Formula	Symmetry	System	Functional	Result
tetragonal MnGe₄Se₅(110) slab	I4	12.3 Å thick film	DFT-PBEsol	mean nearest-neighbour distance 2.586 Å; vertical distance between the film's topmost and bottommost nuclei 10.80 Å; shortest interatomic distance 2.524 Å
Ga3Al2P4Sb	Imm2	(100) surface, 7.9 Å film	DFT-HSE06	mean nearest-neighbour distance 2.370 Å; vertical distance between the film's topmost and bottommost nuclei 6.730 Å; shortest interatomic distance 2.329 Å
tetragonal CuInSn(101) slab	P4₂/mmc	10.9 Å thick film	DFT-r2SCAN	mean nearest-neighbour distance 2.712 Å; vertical distance between the film's topmost and bottommost nuclei 9.340 Å; shortest interatomic distance 2.675 Å
tetragonal Ti₂Cr(101) slab	I4/mmm	8.7 Å thick film	DFT-r2SCAN	mean nearest-neighbour distance 2.450 Å; vertical distance between the film's topmost and bottommost nuclei 7.622 Å; shortest interatomic distance 2.393 Å
orthorhombic VBiO₃(100) slab	Pnma	8.4 Å thick film	DFT-r2SCAN	mean nearest-neighbour distance 2.022 Å; vertical distance between the film's topmost and bottommost nuclei 7.569 Å; shortest interatomic distance 1.806 Å
SrAu2AgAl2	-	(11-20) film, about 9 Å thick, with Mg for the outermost Ag	DFT-PBEsol	mean nearest-neighbour distance 2.701 Å; thickness between the outermost atoms 6.888 Å; distance from a substituted site to the nearest host atom in the film 2.807 Å
tetragonal Ti₄Ru₅Si(110) slab	P4/mmm	8.6 Å thick film	DFT-r2SCAN	mean nearest-neighbour distance 2.542 Å; vertical distance between the film's topmost and bottommost nuclei 6.579 Å; shortest interatomic distance 2.427 Å
cubic RuRh₃(311) slab	Pm-3m	9.1 Å thick film	DFT-r2SCAN	mean nearest-neighbour distance 2.564 Å; vertical distance between the film's topmost and bottommost nuclei 7.728 Å; shortest interatomic distance 2.482 Å
cubic TiRhAs(110) slab	F-43m	6.2 Å thick film	DFT-r2SCAN	mean nearest-neighbour distance 2.469 Å; vertical distance between the film's topmost and bottommost nuclei 4.351 Å; shortest interatomic distance 2.429 Å
orthorhombic LaRu₂GeN(100) slab	Cmcm	3.9 Å thick film	DFT-r2SCAN	mean nearest-neighbour distance 2.131 Å; vertical distance between the film's topmost and bottommost nuclei 2.493 Å; shortest interatomic distance 1.830 Å
cubic Rb₂AcOsO₆(110) slab	Fm-3m	12.3 Å thick film	DFT-r2SCAN	mean nearest-neighbour distance 2.131 Å; vertical distance between the film's topmost and bottommost nuclei 11.48 Å; shortest interatomic distance 1.767 Å
tetragonal ordered InP₀.₅Sb₀.₅(110) slab	I-42d	6.6 Å thick film	DFT-HSE06	mean nearest-neighbour distance 2.605 Å; vertical distance between the film's topmost and bottommost nuclei 5.177 Å; shortest interatomic distance 2.509 Å
orthorhombic NbVMo₃(001) slab	Cmcm	4.4 Å thick film	DFT-r2SCAN	mean nearest-neighbour distance 2.500 Å; vertical distance between the film's topmost and bottommost nuclei 2.394 Å; shortest interatomic distance 2.402 Å
ordered Sb₂Se₂.₅S₀.₅	-	ultrathin sheet	DFT-PBEsol	mean nearest-neighbour distance 2.654 Å; thickness between the outermost atoms 5.935 Å; a-axis lattice constant 3.951 Å; cell length b 9.907 Å; average distance from S to the nearest atom 2.456 Å; average distance from Se to the nearest atom 2.709 Å
cubic Pt₃In₈Ga(111) slab	Pm-3m	11.1 Å thick film	DFT-r2SCAN	mean nearest-neighbour distance 2.764 Å; vertical distance between the film's topmost and bottommost nuclei 9.434 Å; shortest interatomic distance 2.730 Å
tetragonal CaRhSb₂(100) slab	P4/nmm	4.3 Å thick film	DFT-r2SCAN	mean nearest-neighbour distance 2.738 Å; vertical distance between the film's topmost and bottommost nuclei 3.474 Å; shortest interatomic distance 2.537 Å